hexagonal Sc₂Cu₃Al (space group P6₃/mmc, hexagonal) by r²SCAN+rVV10 -> near-Fermi-level density of states (DOS, window half-width ≈ 0.4 eV) 0.646 states/eV per atom